Simulation summary

Within HSE06 hybrid DFT, CoMoRu4 (P-6m2, no. 187) is found to have a calculated band gap Eg of 0.00 eV.